Task: estimate the DD-PBE0 on HSE06 geometries result for the N–As complex (N_O–As_Si) in low quartz (silica) (charge +1, spin 1/2, about C1 symmetry, nucleus: O with 1 Si at 1.67 Å and 1 As at 1.68 Å, 2.75 Å from the atom with the most spin).
Answer: isotropic hyperfine interaction with the oxygen-17 nucleus -10.3 MHz, ¹⁷O anisotropic hfi parameter (A∥ − a)/2 -4.30 MHz, oxygen-17 quadrupole coupling constant (QCC) -9.00 MHz and integrated spin magnetization in the atom's Voronoi volume 0.020 electrons